DFT results

We ran r2SCAN+rVV10 with HSE06 band edges on IrSi (011) [Pnma]/BeO (10-10) [P6_3mc] (remark: this method failed a lab check: a barrier's change between two metals on one substrate) and found that its Schottky barrier Φn is 4.99 eV and its Schottky barrier Φp is 4.60 eV.